monoclinic CrBF4Cl (space group C2/m) / r²SCAN+U+rVV10 / effective mass of electrons: 20.00 m_0
triclinic SbICl4 (space group P1) / r²SCAN+rVV10 / effective mass of electrons: 0.31 m_0
rhombohedral GaBiO3 (space group R3c) / r2SCAN / effective mass of electrons: 0.56 m_0
orthorhombic ULa2N4 (space group Pbam) / r2SCAN / effective mass of electrons: 2.90 m_0
LiAgZrSe3 (space group P21/m) / r2SCAN / effective mass of electrons: 1.30 m_0
Ni2Ge3O8 (space group C2/m) / r²SCAN+U / effective mass of electrons: 0.41 m_0
Cu2ZnGeSe2S2 (space group Pmn21) / r2SCAN / effective mass of electrons: 0.15 m_0
monoclinic Y5RbSe8 (space group C2/m) / r²SCAN+rVV10 / effective mass of electrons: 0.63 m_0
orthorhombic C6H8MnN8O4 (space group Pnnm) / r²SCAN+rVV10 / effective mass of electrons: 28.00 m_0
monoclinic PuSc2AgO8 (space group C2/m) / r2SCAN / effective mass of electrons: 0.85 m_0
tetragonal AmRa2S6 (space group P4_2/nmc) / r²SCAN+rVV10 / effective mass of electrons: 4.70 m_0
V5O6(BO3) (space group Cmc21) / r²SCAN+U / effective mass of electrons: 30.00 m_0